DFT results

With PET-MAD-S 1.6 (machine-learned potential), we obtain for CdIn₄MgO₈ (space group F4̄3m) a VRH shear modulus G of 51.25 GPa, an E_Hill of 137.6 GPa, an ω_max(Γ) of the simulation cell of 620.9 cm⁻¹, a mixing enthalpy with respect to Fd3̄m CdIn₂O₄ and Fd3̄m MgIn₂O₄ of 9.754 meV per atom, a Hill-averaged Poisson ratio of 0.342 and a longitudinal wave velocity of the polycrystalline aggregate of 5.763 km s⁻¹.

With PBEsol, we obtain for CuH₆IrK₂ (space group P3̄m1) a VRH shear modulus G of 12.88 GPa, an E_Hill of 33.39 GPa, a C11 of 41.86 GPa, a C12 of 13.16 GPa and a C13 of 0.31 GPa.

Calculations on AuFRb₂ (space group R3̄m) with SevenNet-0+D3(BJ) (machine-learned potential) yield a VRH shear modulus G of 9.43 GPa, an E_Hill of 24.81 GPa, a C11 of 30.97 GPa, a C12 of 15.24 GPa, a C13 of 18.57 GPa and a C33 of 36.29 GPa.

With PBEsol, we obtain for K3MgZnBiO6 (space group C2) a VRH shear modulus G of 46.54 GPa, an E_Hill of 119.1 GPa, a Hill-averaged Poisson ratio of 0.279, a longitudinal wave velocity of the polycrystalline aggregate of 5.396 km s⁻¹ and a S-wave velocity of the polycrystalline material of 2.987 km s⁻¹.

With PET-MAD-S 1.6+D3(BJ) (machine-learned potential), we obtain for BiSbSe3 (space group P2/m) a VRH shear modulus G of 20.31 GPa, an E_Hill of 51.31 GPa, an ω_max(Γ) of the simulation cell of 198.3 cm⁻¹, a mixing enthalpy with respect to R3̄m Bi₂Se₃ and R3̄m Sb₂Se₃ of -1.070 meV per atom and a Hill-averaged Poisson ratio of 0.264.

With PET-MAD-S 1.6 (machine-learned potential), we obtain for Bi₂CsK₅ (space group P3m1) a VRH shear modulus G of 6.53 GPa, an E_Hill of 16.29 GPa, a C11 of 21.54 GPa, a C12 of 8.72 GPa, a C13 of 4.16 GPa and a C33 of 19.97 GPa.

With PET-OMAD-S (machine-learned potential), we obtain for Zr4Ta4Al3Ga (space group Amm2) a VRH shear modulus G of 44.42 GPa, an E_Hill of 119.5 GPa, a Hill-averaged Poisson ratio of 0.345, a longitudinal wave velocity of the polycrystalline aggregate of 4.554 km s⁻¹, a S-wave velocity of the polycrystalline material of 2.217 km s⁻¹ and a Debye temperature from elastic constants of 278.0 K.

With PET-OMat-S (machine-learned potential), we obtain for N₂TaY (space group P6₃/mmc) a VRH shear modulus G of 159.5 GPa, an E_Hill of 390.5 GPa, a C11 of 435.4 GPa, a C12 of 132.7 GPa, a C13 of 129.4 GPa and a C33 of 468.4 GPa.

Calculations on C₂Hf₆O (space group P3̄1m) with MACE-MPA-0 (machine-learned potential) yield a VRH shear modulus G of 80.74 GPa, an E_Hill of 208.9 GPa, a C11 of 286.7 GPa, a C12 of 116.8 GPa, a C13 of 102.7 GPa and a C33 of 299.8 GPa.

Calculations on Ti2PtAg (space group P4/mmm) with EAM (force field) yield a VRH shear modulus G of 31.73 GPa, an E_Hill of 87.82 GPa, a C11 of 143.1 GPa, a C12 of 104.5 GPa, a C13 of 124.6 GPa and a C33 of 160.7 GPa.

Calculations on Ga₂HgSeTe₃ (space group P1) with PET-OMat-S (machine-learned potential) yield a VRH shear modulus G of 16.33 GPa, an E_Hill of 40.69 GPa, a Hill-averaged Poisson ratio of 0.245, a longitudinal wave velocity of the polycrystalline aggregate of 2.863 km s⁻¹, a S-wave velocity of the polycrystalline material of 1.663 km s⁻¹ and a Debye temperature from elastic constants of 172.7 K.

Calculations on In₃Sn (space group I4/mmm) with PET-OMat-S (machine-learned potential) yield a VRH shear modulus G of 4.78 GPa, an E_Hill of 13.75 GPa, a C11 of 39.93 GPa, a C12 of 37.73 GPa, a C13 of 36.19 GPa and a C33 of 42.24 GPa.

With SevenNet-0 (machine-learned potential), we obtain for SnSi5C4Ge2 (space group P3m1) a VRH shear modulus G of 48.94 GPa, an E_Hill of 129.5 GPa, a C11 of 189.8 GPa, a C12 of 79.67 GPa, a C13 of 86.00 GPa and a C33 of 216.4 GPa.

Calculations on IrSiTa (space group F4̄3m) with PBEsol yield a VRH shear modulus G of 89.08 GPa, an E_Hill of 236.6 GPa, a C11 of 315.2 GPa, a C12 of 185.8 GPa and a C44 of 110.3 GPa.

With PET-OMat-S+D3(BJ) (machine-learned potential), we obtain for AcBLi₂S₄ (space group I4̄2m) a VRH shear modulus G of 34.06 GPa, an E_Hill of 88.15 GPa, a C11 of 124.0 GPa, a C12 of 49.58 GPa, a C13 of 50.09 GPa and a C33 of 98.52 GPa.

Calculations on BaPtH2 (space group R-3m) with PET-MAD-S 1.6 (machine-learned potential) yield a VRH shear modulus G of 15.49 GPa, an E_Hill of 40.61 GPa, a C11 of 74.79 GPa, a C12 of 31.71 GPa, a C13 of 24.59 GPa and a C33 of 36.41 GPa.

With MACE-MPA-0 (machine-learned potential), we obtain for V2RuNiSn2 (space group I-42d) a VRH shear modulus G of 36.17 GPa, an E_Hill of 99.88 GPa, a C11 of 212.7 GPa, a C12 of 108.1 GPa, a C13 of 101.8 GPa and a C33 of 206.1 GPa.

With PET-MAD-S 1.6 (machine-learned potential), we obtain for Rb₄SSe (space group P4/mmm) a VRH shear modulus G of 7.21 GPa, an E_Hill of 18.83 GPa, a C11 of 25.64 GPa, a C12 of 12.70 GPa, a C13 of 9.89 GPa and a C33 of 28.71 GPa.

Calculations on Fe₇Mn₂ (space group P3̄1m) with PET-OMat-S (machine-learned potential) (remark: not the ground state) yield a VRH shear modulus G of 71.09 GPa, an E_Hill of 84.25 GPa, a C11 of 164.4 GPa, a C12 of -36.62 GPa, a C13 of -79.53 GPa and a C33 of 201.9 GPa.

With PET-OMAD-S (machine-learned potential), we obtain for Ba₂H₂Se (space group I4/mmm) a VRH shear modulus G of 14.28 GPa, an E_Hill of 37.77 GPa, a C11 of 66.90 GPa, a C12 of 18.15 GPa, a C13 of 26.33 GPa and a C33 of 46.61 GPa.

With MACE-MPA-0 (machine-learned potential), we obtain for Ag₂S₂Se₂SiZn (space group C2) a VRH shear modulus G of 16.15 GPa, an E_Hill of 43.81 GPa, a Hill-averaged Poisson ratio of 0.356, a longitudinal wave velocity of the polycrystalline aggregate of 3.899 km s⁻¹, a S-wave velocity of the polycrystalline material of 1.844 km s⁻¹ and a Debye temperature from elastic constants of 216.6 K.

With SevenNet-0 (machine-learned potential), we obtain for CuHgNaSSe₃Si (space group P1) a VRH shear modulus G of 7.78 GPa, an E_Hill of 21.52 GPa, a Hill-averaged Poisson ratio of 0.382, a longitudinal wave velocity of the polycrystalline aggregate of 2.912 km s⁻¹, a S-wave velocity of the polycrystalline material of 1.272 km s⁻¹ and a Debye temperature from elastic constants of 145.8 K.

With PET-OMat-S (machine-learned potential), we obtain for Mg3ZrIr4 (space group Im-3m) a VRH shear modulus G of 78.86 GPa, an E_Hill of 203.2 GPa, a C11 of 241.6 GPa, a C12 of 119.5 GPa, a C44 of 93.64 GPa and a Hill-averaged Poisson ratio of 0.289.

Calculations on HfLiRhSi (space group F4̄3m) with PBEsol yield a VRH shear modulus G of 79.10 GPa, an E_Hill of 204.0 GPa, a C11 of 228.0 GPa, a C12 of 128.1 GPa and a C44 of 107.7 GPa.